First-principles data

Formula, Symmetry, Case, Method, Remark, Result
ordered Hf0.5Zr0.5O2, "Pc, #7", "La dopant on a Zr site paired with a W dopant on a Hf site, polar orthorhombic phase, Hf and Zr in alternate (001) planes, charge -3, spin 1, about C1 symmetry", DD-PBE0 on HSE06 geometries, -, total net spin on hafnium atoms 0.07 electrons; total net spin on lanthanum atoms 0.01 electrons; total net spin on oxygen atoms 0.45 electrons; total net spin on tungsten atoms 1.51 electrons; total net spin on zirconium atoms -0.03 electrons
hafnon (HfSiO4), -, "Si-on-Hf antisite paired with an O monovacancy, charge +1, spin 1/2, about Cs symmetry", r²SCAN on HSE06 geometries, this charge is never the stable one, total net spin on hafnium atoms 0.07 electrons; total net spin on oxygen atoms 0.33 electrons; total net spin on silicon atoms 0.60 electrons
monoclinic HfO2, "P21/c, #14", "Si dopant on a Hf site paired with an Y dopant on a Hf site, charge 0, spin 1/2, about C1 symmetry", HSE06, "a lower, rearranged state exists", total net spin on hafnium atoms -0.02 electrons; total net spin on oxygen atoms 1.02 electrons; total net spin on silicon atoms 0.00 electrons; total net spin on yttrium atoms 0.00 electrons